[PBEsol] Zr2NbCN2 (space group I4/mmm), V_Nb⁰, 30-atom supercell: density of states within about 0.4 eV of the Fermi energy = 0.236 states/eV per atom
[PBEsol] ZrTi6Sb6 (space group P6/mmm): density of states within about 0.4 eV of the Fermi energy = 0.609 states/eV per atom